TaNb4N5 (space group Amm2), +2.25% (001) biaxial strain by r²SCAN => lattice parameter along the a axis 2.944 angstrom, unit-cell parameter b 3.017 angstrom, lattice constant c 25.25 angstrom, crystallographic density Dx 9.220 g/cm3, average nearest-neighbor distance ⟨dNN⟩ 2.237 angstrom, minimum distance from N to its nearest neighbors 2.217 angstrom
γ-ZrH (space group P42/mmc) by optB86b-vdW => density of states within about 0.2 eV of the Fermi energy 0.551 states/eV per atom, Fermi velocity averaged over the Fermi surface 3.527 10⁵ m/s
CrPdOSe (space group Pm), +0.8% uniaxial strain along [001] by LDA => maximum distance from Pd to its first-shell neighbors 2.048 angstrom, mean transverse normal strain -0.409 %
Ti7NbC4 (space group R3m), -1.2% (10-10) biaxial strain by PBE => lattice constant c 14.77 angstrom, crystallographic density Dx 4.947 g/cm3, average nearest-neighbor distance ⟨dNN⟩ 2.100 angstrom, minimum distance from Ti to its nearest neighbors 2.087 angstrom, maximum distance from Ti to its first-shell neighbors 2.118 angstrom, strain along the (10-10) plane normal 0.969 %
MnCoB8 (space group P2/m), (001)-plane biaxial strain: +3%, cell clamped out of plane by PBE (remark: doubtful) => E_strained − E_unstrained 20.84 meV atom⁻¹
distrontium nitride (Sr2N) (space group R-3m) by WC (remark: doubtful: it includes the strain energy of another functional's geometry) => E_f -0.62 eV per atom
RuCo2 (space group P-3m1) by PBE => crystallographic density Dx 10.06 g/cm3, average nearest-neighbor distance ⟨dNN⟩ 2.513 angstrom, lattice parameter along the a axis 2.589 angstrom, lattice constant c 6.225 angstrom, average of the 12 shortest interatomic distances from the Co site 2.563 angstrom
PbSn3S8 (space group Cmmm) by PBEsol => crystallographic density Dx 4.733 g/cm3, average nearest-neighbor distance ⟨dNN⟩ 2.531 angstrom, lattice parameter along the a axis 8.630 angstrom, unit-cell parameter b 8.694 angstrom, lattice constant c 7.668 angstrom, average of the 3 shortest interatomic distances from the S site 2.583 angstrom
LaBiN2Br2 (space group Pmm2) by SCAN (remark: doubtful: it includes the strain energy of another functional's geometry) => E_f -0.51 eV per atom
Zr3CN (space group R3c) by PBEsol => density of states within about 0.2 eV of the Fermi energy 0.777 states/eV per atom
Ta2V3CN4 (space group Amm2) by r²SCAN (remark: doubtful: it includes the strain energy of another functional's geometry) => E_f -1.05 eV per atom
Ga3AlN4 (space group P3m1), -1.6% uniaxial strain along [0001] by PBEsol+D3 => effective mass of electrons 0.21 m₀
MgZnF4 (space group Cmmm) by SevenNet-l3i5 (machine-learned potential) => G_Hill 40.31 GPa, Hill Young's modulus EH 105.8 GPa
moly disulfide (MoS2), isolated sheet by SevenNet-l3i5 (machine-learned potential) => E_f -0.89 eV per atom
spinel CdGa2O4 (space group Fd-3m), -1% biaxial strain in the (001) plane by PBEsol => E_strained − E_unstrained 1.339 meV atom⁻¹, average in-plane stress (tensile positive) -1.615 GPa
Sr2TiMnO6 (space group P4/mmm) by PBE (remark: not the ground state; doubtful: it includes the strain energy of another functional's geometry) => E_f -2.65 eV per atom